DFT results

1. Bi₂O₂Se (bismuth oxyselenide) (space group I4/mmm, tetragonal), neutral vacant O site (VO), 25-atom cell: HSE06@PBE calculated widest gap near the Fermi level 1.038 eV, calculated gap between filled and empty levels 1.038 eV
2. VTa₃O₁₀ (space group P4̄, tetragonal), neutral vacant Ta site (Va(Ta)) (6-fold site), 28-atom cell: GGA-PBEsol (remark: doubtful: the moment doesn't fit the electron count, so bands are partly filled on this k-mesh) calculated widest gap near the Fermi level 1.709 eV, calculated gap between filled and empty levels 0.000 eV
3. AlGa₂ScO₆ (space group R3, rhombohedral): LDA calculated widest gap near the Fermi level 3.992 eV, calculated gap between filled and empty levels 3.992 eV
4. cubic potassium antimonide, neutral vacant K site (VK) (next to 8 K), 32-atom cell: GGA-PBE calculated widest gap near the Fermi level 0.982 eV, calculated gap between filled and empty levels 0.000 eV [expt.: K3Sb (cubic, Fm-3m): band gap 1.4 eV (p-type)]
5. ordered PbS₀.₅Te₀.₅ (space group R3̄m, rhombohedral), substitutional As on the Te site (AsTe), 14.3% As: r²SCAN calculated widest gap near the Fermi level 0.817 eV, calculated gap between filled and empty levels 0.000 eV
6. GeSi₂O₆ (space group C2, monoclinic), substitutional Ga on the Si site (GaSi), 1 in 8: LDA calculated widest gap near the Fermi level 4.264 eV, calculated gap between filled and empty levels 0.024 eV
7. 2H-silicon carbide (space group P6₃mc, hexagonal): r²SCAN calculated widest gap near the Fermi level 2.666 eV, calculated gap between filled and empty levels 2.666 eV [expt.: band gap 3.3 eV (2H, 298 K, indirect, approximate)]
8. Ge3Si3N8 (space group C2), neutral N vacancy (site 4 of 4), 28-atom cell: r²SCAN+D3(BJ) calculated widest gap near the Fermi level 0.839 eV, calculated gap between filled and empty levels 0.393 eV
9. 9R-zinc sulfide: HSE06@PBE calculated widest gap near the Fermi level 3.193 eV, calculated gap between filled and empty levels 3.193 eV [expt.: ZnS (sphalerite, F-43m): band gap 3.6 eV]
10. ordered InP₀.₇₅As₀.₂₅ (space group Amm2, orthorhombic), substitutional Sb on the As site (SbAs), 1 in 4: HSEsol calculated widest gap near the Fermi level 0.665 eV, calculated gap between filled and empty levels 0.665 eV
11. H₂CdO₂, neutral vacant O site (VO) in a sheet, 35-atom cell: GGA-PBEsol calculated widest gap near the Fermi level 2.444 eV, calculated gap between filled and empty levels 2.444 eV
12. 2H-molybdenum ditelluride: mBJ calculated widest gap near the Fermi level 0.882 eV, calculated gap between filled and empty levels 0.882 eV [expt.: band gap 1.0 eV (indirect, bulk)]
13. SnSiO4 (space group P-421m): GGA-PBEsol calculated widest gap near the Fermi level 1.972 eV, calculated gap between filled and empty levels 1.972 eV
14. beta-germanium nitride, neutral H interstitial defect (Hᵢ), 28-atom cell: GGA-PBEsol calculated widest gap near the Fermi level 1.648 eV, calculated gap between filled and empty levels 0.000 eV
15. HfPbBa₂O₆ (space group Fm3̄m, cubic), substitutional Sb on the Pb site (SbPb), 1 in 4: r²SCAN calculated widest gap near the Fermi level 2.464 eV, calculated gap between filled and empty levels 0.000 eV
16. GaIn₂ScO₆ (space group R3, rhombohedral), neutral vacant Ga site (VGa), 40-atom cell: GGA-PBE calculated widest gap near the Fermi level 2.422 eV, calculated gap between filled and empty levels 0.000 eV
17. Zn4SSeTe2 (space group Amm2), neutral Te vacancy, 32-atom cell: LDA calculated widest gap near the Fermi level 1.100 eV, calculated gap between filled and empty levels 1.100 eV
18. CsO (cesium peroxide) (space group Immm, orthorhombic), substitutional N on the O site (NO), 1 in 16: HSE06@PBE calculated widest gap near the Fermi level 2.008 eV, calculated gap between filled and empty levels 2.008 eV, net spin moment of the cell 1 μB, largest spin moment on one atom 0.238 μB
19. ordered WS₁.₅Se₀.₅ (space group P6̄m2, hexagonal): r²SCAN calculated widest gap near the Fermi level 0.601 eV, calculated gap between filled and empty levels 0.601 eV
20. MgZnO2 (space group P3m1), neutral Mg-on-Zn antisite (site 1 of 2), 32-atom cell: GLLB-SC calculated widest gap near the Fermi level 3.990 eV, calculated gap between filled and empty levels 3.990 eV [expt.: Mg0.5Zn0.5O (alloy): band gap 4.5 eV (film, metastable solid solution)]
21. YInV2O8 (space group I-4): r²SCAN calculated widest gap near the Fermi level 2.440 eV, calculated gap between filled and empty levels 2.440 eV
22. Cu2ZnSnS4 (space group I-4), under -1.6% of biaxial strain in the (001) plane: optB86b-vdW calculated widest gap near the Fermi level 0.396 eV, calculated gap between filled and empty levels 0.228 eV
23. Ga₂InP₃ (space group Cm, monoclinic), neutral vacant Ga site (VGa), 30-atom cell: GGA-PBEsol calculated widest gap near the Fermi level 1.148 eV, calculated gap between filled and empty levels 0.000 eV
24. BiSb₃Se₆, neutral vacant Se site (VSe) (site 1 of 6) in a sheet, 20-atom cell: r²SCAN (remark: doubtful) calculated widest gap near the Fermi level 0.485 eV
25. Cd4Zn2S3Se3 (space group P3m1): HSE06@PBE calculated widest gap near the Fermi level 1.656 eV, calculated gap between filled and empty levels 1.656 eV
26. ordered Cd₀.₅Hg₀.₅Te (space group P3m1, trigonal), neutral Cd-on-Te antisite defect (CdTe) (next to 1 Cd and 3 Hg), 36-atom cell: GGA-PBEsol calculated widest gap near the Fermi level 0.373 eV, calculated gap between filled and empty levels 0.000 eV
27. ordered Cd₀.₇₅Zn₀.₂₅Te (space group Amm2, orthorhombic): HSE06@PBE calculated widest gap near the Fermi level 1.361 eV, calculated gap between filled and empty levels 1.361 eV
28. CsReO4 (space group Fddd), Mo substituting for Re, 1 in 4: GGA-PBEsol calculated widest gap near the Fermi level 3.956 eV, calculated gap between filled and empty levels 0.000 eV
29. Li₂HfO₃ (lithium hafnate) (space group C2/m, monoclinic): HSE calculated widest gap near the Fermi level 5.731 eV, calculated gap between filled and empty levels 5.731 eV
30. ordered In₀.₈Al₀.₂P₀.₆As₀.₄ (space group Cm, monoclinic), substitutional S on the P site (SP) (next to 4 In), 1 in 9: r²SCAN+D4 calculated widest gap near the Fermi level 0.685 eV, calculated gap between filled and empty levels 0.000 eV
31. HfSiC₂ (space group R3m, rhombohedral): LDA calculated widest gap near the Fermi level 1.241 eV, calculated gap between filled and empty levels 1.241 eV
32. WMoSSe3 (space group P3m1): vdW-DF-C09 calculated widest gap near the Fermi level 0.709 eV, calculated gap between filled and empty levels 0.709 eV